Task: estimate the DFT (r2SCAN) result for NaCuMnSe2 (space group P3m1).
Answer: ab-plane effective electron mass 0.21 m₀ and m<sub>e</sub>* along c 0.32 m₀

Q: What does DFT (r2SCAN) give for RbIrS<sub>2</sub> (space group R-3m)?
A: The ab-plane effective electron mass is 0.36 m₀ and the m<sub>e</sub>* along c is 0.69 m₀.

Q: What does r2SCAN+rVV10 give for Ba<sub>3</sub>Sr<sub>3</sub>Bi<sub>2</sub>N<sub>2</sub> (space group P6<sub>3</sub>/mmc)?
A: The ab-plane effective electron mass is 0.60 m₀ and the m<sub>e</sub>* along c is 0.41 m₀.

Q: What does r2SCAN+rVV10 give for Cs2RbSrBr5 (space group Immm)?
A: The electron m* (∥ a) is 0.41 m₀, the m<sub>e</sub>* along c is 0.45 m₀ and the b-axis electron effective mass is 0.46 m₀.

Q: What does r2SCAN+U give for V(PO<sub>4</sub>)(OH) (space group C2/c)?
A: The electron effective mass in a direction tilted 11 degrees from the perpendicular to the ab plane is 1.6 m₀, the effective mass m<sub>n</sub>* for electrons 11° away from the a axis is 2.2 m₀ and the b-axis electron effective mass is 5.4 m₀.

Task: estimate the DFT (r2SCAN) result for Sr2ScInS5 (space group Cmc21).
Answer: electron m* (∥ a) 0.36 m₀, m<sub>e</sub>* along c 0.70 m₀ and b-axis electron effective mass 2.4 m₀

Task: estimate the DFT (r2SCAN) result for BaY<sub>2</sub>Si<sub>2</sub>S<sub>8</sub> (space group Cc).
Answer: b-axis electron effective mass 2.4 m₀, effective mass m<sub>n</sub>* for electrons 10° away from the a axis 5.0 m₀ and electron effective mass in a direction tilted 10 degrees from the perpendicular to the ab plane 9.5 m₀

Q: What does r2SCAN+U+rVV10 give for ordered TiI1.5Cl0.5 (space group Pmn2_1)?
A: The electron m* (∥ a) is 4.5 m₀, the b-axis electron effective mass is 5.9 m₀ and the m<sub>e</sub>* along c is 15 m₀.

Q: What does DFT (r2SCAN) give for BeCN2 (space group I-42d)?
A: The ab-plane effective electron mass is 1.2 m₀ and the m<sub>e</sub>* along c is 0.63 m₀.

Task: estimate the r2SCAN+rVV10 result for C<sub>7</sub>H<sub>5</sub>BrO<sub>2</sub> (space group C2/c).
Answer: m<sub>e</sub>* (⊥ bc) 8.5 m₀, b-axis electron effective mass 14 m₀ and m<sub>e</sub>* along c 33 m₀

Task: estimate the r2SCAN+U result for Ac<sub>2</sub>FeCrO<sub>6</sub> (space group P4/mmm).
Answer: ab-plane effective electron mass 3.9 m₀

Task: estimate the r2SCAN+rVV10 result for LiAgI<sub>2</sub> (space group P3m1).
Answer: ab-plane effective electron mass 0.26 m₀ and m<sub>e</sub>* along c 0.29 m₀

Q: What does r2SCAN+rVV10 give for Na<sub>2</sub>SnAs<sub>2</sub>Se<sub>6</sub> (space group P-3)?
A: The ab-plane effective electron mass is 0.27 m₀ and the m<sub>e</sub>* along c is 0.35 m₀.

Q: What does r2SCAN+rVV10 give for RbTl<sub>3</sub>Np<sub>2</sub>Se<sub>6</sub> (space group C2/m)?
A: The b-axis electron effective mass is 7.2 m₀ and the effective mass m<sub>n</sub>* for electrons 3° away from the a axis is 26 m₀.

Q: What does r2SCAN+rVV10 give for RbNa<sub>2</sub>BS<sub>3</sub> (space group Pmmn)?
A: The electron m* (∥ a) is 0.79 m₀, the m<sub>e</sub>* along c is 3.1 m₀ and the b-axis electron effective mass is 5.7 m₀.

Q: What does r2SCAN+rVV10 give for K4TlI5 (space group I4/m)?
A: The m<sub>e</sub>* along c is 0.16 m₀.

Q: What does r2SCAN+U+rVV10 give for Tl2WBr6 (space group I4/m, No. 87)?
A: The ab-plane effective electron mass is 2.8 m₀ and the m<sub>e</sub>* along c is 8.3 m₀.

Task: estimate the r2SCAN+rVV10 result for (H<sub>3</sub>O)HSO<sub>4</sub> (space group P2<sub>1</sub>2<sub>1</sub>2<sub>1</sub>).
Answer: m<sub>e</sub>* along c 0.51 m₀, electron m* (∥ a) 0.52 m₀ and b-axis electron effective mass 0.54 m₀

Task: estimate the r2SCAN+rVV10 result for Rb2NaBAs2 (space group C2/m).
Answer: m<sub>e</sub>* (⊥ bc) 0.46 m₀, b-axis electron effective mass 0.60 m₀ and m<sub>e</sub>* along c 0.87 m₀

Task: estimate the r2SCAN+rVV10 result for Cs<sub>2</sub>GdYS<sub>4</sub> (space group P-3m1).
Answer: ab-plane effective electron mass 0.55 m₀ and m<sub>e</sub>* along c 0.58 m₀

Q: What does r2SCAN+rVV10 give for C<sub>15</sub>H<sub>18</sub>O<sub>5</sub>S<sub>2</sub> (space group Cc)?
A: The electron effective mass at 3° from [10−1] is 7.0 m₀ and the electron effective mass at 15° from [101] is 16 m₀.

Task: estimate the r2SCAN+rVV10 result for Y<sub>3</sub>SBr<sub>7</sub> (space group P3m1).
Answer: ab-plane effective electron mass 0.98 m₀ and m<sub>e</sub>* along c 6.7 m₀

Task: estimate the DFT (r2SCAN) result for RbAuF6 (space group R-3m).
Answer: ab-plane effective electron mass 5.7 m₀ and m<sub>e</sub>* along c 3.8 m₀

Task: estimate the r2SCAN+rVV10 result for SbP5 (space group Cm).
Answer: electron effective mass at 3° from the c axis 0.18 m₀, b-axis electron effective mass 0.80 m₀ and effective electron mass at 3° to the a* axis 1.2 m₀